DFT results

We ran rev-vdW-DF2//r2SCAN+rVV10 on α-quartz SiO₂(0001) (9.7 geminal silanols per nm²) with adsorbed AlCl₃ (molecular adsorption, coverage 0.70 nm⁻²) (remark: the same calculation in r2SCAN+rVV10 missed its lab check; counts from the monomer, though the vapour can be largely dimers) and found that its adsorbate binding energy E_b (more negative = stronger binding) is -1.45 eV.
When adsorbed H₂S on hydroxylated alpha-Al₂O₃(0001), 15.3 bridging OH/nm² (molecular adsorption, coverage 0.73 nm⁻²) is calculated with rev-vdW-DF2//r2SCAN+rVV10 (remark: not checked against measurements), the adsorbate binding energy E_b (more negative = stronger binding) is -0.40 eV.